- Mg₅ZnSe₃Te₃ (space group P3m1): DFT (PBEsol) directionally averaged hole effective mass (harmonic mean) 0.369 m0
- moganite (SiO₂), (010) biaxial strain, ε = +1.6%: DFT (PBEsol) (remark: doubtful) directionally averaged hole effective mass (harmonic mean) 3.362 m0
- HgMg₄SSe₄ (space group R3m): DFT (PBEsol) directionally averaged hole effective mass (harmonic mean) 0.286 m0
- KAgO₂ (space group Pmmm), (001) biaxial strain, ε = -1%: TASK directionally averaged hole effective mass (harmonic mean) 1.827 m0
- C10H10Fe (space group P21/c), at 1 GPa: rVV10 (remark: doubtful) directionally averaged hole effective mass (harmonic mean) 9.319 m0
- rhombohedral perovskite KNbO₃: DFT (PBEsol) (remark: doubtful) directionally averaged hole effective mass (harmonic mean) 1.663 m0
- PbSnS₂ (space group Amm2), (001) plane strained biaxially by +2%, remaining dimensions unchanged: optB88-vdW directionally averaged hole effective mass (harmonic mean) 0.252 m0
- C₁₈H₁₀Te₂ (space group P2₁/c): vdW-DF3-opt2 directionally averaged hole effective mass (harmonic mean) 2.050 m0
- LiLa₂O₃H (space group Immm), applied [100]–[010] shear of +3%: DFT (r2SCAN) directionally averaged hole effective mass (harmonic mean) 0.974 m0, E_strained − E_unstrained 2.215 meV atom⁻¹, stress in shear 1.907 GPa
- HgAlN₃O₆ (space group R3): DFT (PBEsol) directionally averaged hole effective mass (harmonic mean) 4.153 m0
- Na3Cu3P2S8 (space group P1): PBEsol+D3 (remark: doubtful) directionally averaged hole effective mass (harmonic mean) 1.110 m0
- BeZnGe₂N₄ (space group Aem2): DFT (PBEsol) (remark: doubtful) directionally averaged hole effective mass (harmonic mean) 0.984 m0
- C₄H₁₀N₂O₄ (space group Pccn): HSE06+D3(BJ) (remark: doubtful) directionally averaged hole effective mass (harmonic mean) 3.143 m0
- Pb₂SnO₄ (space group I4/mmm), under 3 GPa pressure: TASK (remark: doubtful) directionally averaged hole effective mass (harmonic mean) 0.725 m0
- FrK₂NbO₄ (space group I4̄2m), applied [110]–[001] shear of +1.5%: DFT (PBEsol) directionally averaged hole effective mass (harmonic mean) 2.661 m0, E_strained − E_unstrained 0.169 meV atom⁻¹, stress in shear 0.179 GPa
- Zn₇S₃Te₄ (space group R3m): DFT (PBEsol) (remark: doubtful: the gap is so narrow that the bands may be inverted) directionally averaged hole effective mass (harmonic mean) 0.215 m0